According to r2SCAN-D4//ωB97X-D3(BJ), non-resonant production of the fragment ion pair Ge⁺ + SiH$_3$⁻ by electron impact on gaseous Ge(SiH$_3$) (remark: not checked against measurements) has a thermodynamic threshold (T = 0 K) of 8.99 eV. According to CCSD(T)//ωB97X-D3(BJ), the gas-phase dissociative electron attachment e⁻ + Si(O)MeCl → Si(O)Me + Cl⁻ (remark: not checked against measurements) has a thermodynamic threshold (T = 0 K) of 1.02 eV. At the CCSD(T)//ωB97X-D3(BJ) level, the gas-phase ion-pair dissociation e⁻ + FeBr(CO) → Fe(CO)⁺ + Br⁻ + e⁻ (remark: not checked against measurements) shows a thermodynamic threshold (T = 0 K) of 7.80 eV. According to CCSD(T)//ωB97X-D3(BJ), the gas-phase dissociative electron attachment e⁻ + SiCl(NHMe) → SiCl + NHMe⁻ (remark: not checked against measurements) has a thermodynamic threshold (T = 0 K) of 3.87 eV. According to r2SCAN-D4//ωB97X-D3(BJ), the gas-phase dissociative electron attachment e⁻ + SiCl3(acac) → SiCl2(acac)⁻ (rearranged) + Cl (acac: acetylacetonato) (remark: not checked against measurements) has a thermodynamic threshold (T = 0 K) of 1.85 eV. At the r2SCAN-D4//ωB97X-D3(BJ) level, Br⁺ fragment ion production via e⁻ + MoClBr → MoCl + Br⁺ + 2e⁻ in the gas phase (remark: not checked against measurements) shows a thermodynamic threshold (T = 0 K) of 15.20 eV. At the PBE0-D3(BJ)//ωB97X-D3(BJ) level, the gas-phase ion-pair formation e⁻ + InBr3(CO) → InBr2(CO)⁺ + Br⁻ + e⁻ (remark: not checked against measurements) shows a thermodynamic threshold (T = 0 K) of 7.43 eV. According to r2SCAN-D4//ωB97X-D3(BJ), dissociative electron attachment to gas-phase MoOI$_2$ yielding I⁻ and MoOI (remark: not checked against measurements) has a thermodynamic threshold (T = 0 K) of 0.16 eV. At the B2GP-PLYP-D3(BJ)//ωB97X-D3(BJ) level, the gas-phase dissociative electron attachment e⁻ + MnMe(CO) → MnMe⁻ + CO (remark: not checked against measurements; spin-contaminated; a structure keeps a stray imaginary mode) shows a thermodynamic threshold (T = 0 K) of -0.32 eV. According to PBE0-D3(BJ)//ωB97X-D3(BJ), the gas-phase dissociative ionization e⁻ + InH3(NHMe2) → InH3 + HNMe2⁺ + 2 e⁻ (remark: not checked against measurements) has a thermodynamic threshold (T = 0 K) of 8.92 eV. According to B2GP-PLYP-D3(BJ)//ωB97X-D3(BJ), the gas-phase DEA channel Ga(CF$_3$)$_2$ + e⁻ → Ga(CF$_3$)⁻ + CF$_3$ (remark: not checked against measurements) has a thermodynamic threshold (T = 0 K) of 0.50 eV. At the r2SCAN-D4//ωB97X-D3(BJ) level, the gas-phase ion-pair formation e⁻ + In(NMe3) → In⁻ + NMe3⁺ + e⁻ (remark: not checked against measurements; an atom's spin-orbit lowering may be too small) shows a thermodynamic threshold (T = 0 K) of 7.45 eV.